Calculated properties

## TiO(NO3)2 (space group P31), (10-10) surface
r2SCAN+U+rVV10 results
surface energy per unit area: 0.23 J/m^2

## orthorhombic NiTa(111) (space group Cmcm, No. 63), spin polarization neglected
DFT-r2SCAN results
surface energy per unit area: 2.41 J/m^2

## trigonal Cr₂B₉P₁₃(011̄1) (space group P3m1, No. 156), spin polarization neglected
DFT-r2SCAN results
remark: may be polar
surface energy per unit area: 2.18 J/m^2

## Cu9Ta8O24 (space group C2/m), (11-2) surface
DFT-r2SCAN results
surface energy per unit area: 0.76 J/m^2